Computed values

Formula & Space group & Case & Theory & Remark & Result \\
\hline
ordered Zr$_{0.75}$Ti$_{0.25}$N & I4/mmm, No. 139 & neutral interstitial hydrogen atom, 32-atom cell, from the pure elements & WC & doubtful: it includes the strain energy of another functional's geometry & E$_{f}$ 1.4 eV \\
Li2TiF6 & P-31m & O substituting for F, 16.7% O & GGA-PBEsol & - & total spin magnetic moment of the cell 1 Bohr magnetons; max. atomic spin moment m$_{s}$ 0.784 Bohr magnetons \\
CdHfBi & Fmmm & - & PET-OMat-S (machine-learned potential) & - & cell volume per atom 25 Å^3/atom \\
Cs$_{2}$CuAuCl$_{2}$Br$_{4}$ & I4/mmm, No. 139 & (100) surface, 11.2 Å film & HSEsol & - & conduction band minimum below the vacuum level 5.0 eV \\
Fe11Si & Cmmm & (010) surface, 17.7 Å film & rMS-RPBEl & - & net magnetic moment μ 2.1 Bohr magnetons per atom \\
CsK$_{3}$Mg$_{2}$Pb$_{2}$ & Pm, No. 6 & lithium at the magnesium position, 1 in 8 & PET-OMAD-S+D3(BJ) (machine-learned potential) & - & substitutional energy 0.1 eV \\
FeCo2B & Pna21 & - & r²SCAN & - & cell volume per atom 9 Å^3/atom \\
Ta$_{3}$CrSe$_{8}$ & P$\bar{6}$m2, No. 187 & antimony at the tantalum position (site 2 of 2), 1 in 9 & optB88-vdW & not the ground state; doubtful: it includes the strain energy of another functional's geometry & substitutional energy 3.3 eV \\
MnAl & Pm-3m & Rh substituting for Al, 1 in 16 & r²SCAN & doubtful & total spin magnetic moment of the cell 54.18 Bohr magnetons \\
SnSi$_{4}$Ge$_{4}$C & Cm, No. 8 & - & r²SCAN & - & compression modulus 87 GPa \\
KYIn2I6 & R3 & S substituting for I (2-fold site), 1 in 18 & r²SCAN & - & calculated largest energy gap near the Fermi level 1.815 eV; calculated HOMO-LUMO energy gap ΔE$_{HL}$ 0.578 eV \\
Y$_{6}$SiAs$_{2}$Se$_{3}$ & C2/m, No. 12 & neutral vacancy on the selenium sublattice (site 2 of 2), 36-atom cell & r²SCAN & - & average nearest-neighbor outward relaxation at the defect site 0.006 Å; max. displacement of host atoms 0.031 Å \\